According to r²SCAN, Ni on B's site in BN (F-43m) has an on-site magnetic moment of Ni in the +1 charge state, integrated over the PAW sphere of 1.20 Bohr magnetons, an on-site magnetic moment of Ni in the 0 charge state, integrated over the PAW sphere of 1.70 Bohr magnetons, an on-site magnetic moment of Ni in the -1 charge state, integrated over the PAW sphere of 1.38 Bohr magnetons and an on-site magnetic moment of Ni in the -2 charge state, integrated over the PAW sphere of 0.79 Bohr magnetons.
At the r²SCAN level, Ni on Ga's site in zinc-blende GaP (F-43m) shows an on-site magnetic moment of Ni in the -2 charge state, integrated over the PAW sphere of 0.61 Bohr magnetons.